Simulation summary

CsCl-type LaBi by DFT (LDA) → density of states within about 0.2 eV of the Fermi level 0.977 states/eV per atom, mean Fermi velocity 3.376 10⁵ m/s
CaAgTe2 in P4/mmm by TPSS → formation energy -0.8 eV per atom
ScNi₅ in P6/mmm, +2.25% shear, axes [11̄00] and [112̄0] by DFT (LDA) → density of states within about 0.2 eV of the Fermi level 0.998 states/eV per atom, spin polarisation near the Fermi level -23.96 %, largest spin moment on one atom 0.347 μB
HfPt₂Al in Fm3̄m by BEEF-vdW → formation energy -1.0 eV per atom
monoclinic WO₃ in P2₁/c, +1.5% shear, axes [010] and [001] by DFT (r2SCAN) (remark: doubtful: the cells may differ in a second way, such as a distortion that only some of them made, so their differences needn't come from the stated change) → shear stress 1.027 GPa
ordered Mg₀.₂₅Hg₀.₇₅Te in P4̄3m by DFT-PBEsol → longitudinal speed of sound in a polycrystal 2.887 km/s, transverse speed of sound in a polycrystal 1.369 km/s, elastic Debye temperature 141.3 K
La₂Sb in I4/mmm, (001) biaxial strain, ε = +2.4% by DFT-PBEsol → density of states within about 0.2 eV of the Fermi level 1.425 states/eV per atom, energy relative to the unstrained cell 10.65 meV/atom, mean in-plane stress, positive in tension 2.199 GPa
V₄AuAlSi₂ in P6̄m2 by RPA@r²SCAN → formation energy 0.1 eV per atom